Simulation summary

trigonal Br9Cs3Mg2Pu (P-3m1) by r2SCAN+rVV10 → Pu spin moment magnitude (with SOC) 5.30 μB, total spin moment M_spin with spin–orbit coupling (SOC) 5.81 μB per formula unit
tetragonal Bi3FePd12 (P4/mmm) by DFT-r2SCAN → Fe spin moment magnitude (with SOC) 3.60 μB, total spin moment M_spin with spin–orbit coupling (SOC) 4.19 μB per formula unit